Formula; Space group; Method; Remark; Maximum zone-center phonon frequency (no LO-TO splitting) [cm-1]
orthorhombic Au4 Cu1 Ga2; Pbam; SevenNet-l3i5 (machine-learned potential); without LO-TO splitting; 182
Li2BaCaP2; P-3m1; PET-MAD-S 1.6+D3(BJ) (machine-learned potential); without LO-TO splitting; 419
orthorhombic Cs3 O2 S2 V1; Imm2; MACE-MPA-0 (machine-learned potential); without LO-TO splitting; 778
tetragonal Ca2 P3 Pd2 Pt2; I-4m2; PBEsol; without LO-TO splitting; 411